When Ca on Ga's site next to Li on Ga's site in wurtzite GaN in P63mc (charge -2, spin 1/2, about Cs symmetry, nucleus: Ga with 4 N at 1.92 to 1.96 Å, 4.65 Å from the atom with the most spin, mean of 2 alike) is calculated with PBEsol on HSE06 geometries, the ⁶⁹Ga nuclear quadrupole coupling eQV_zz/h is 4.78 MHz and the net spin within the atom's Voronoi cell is 0.003 electrons.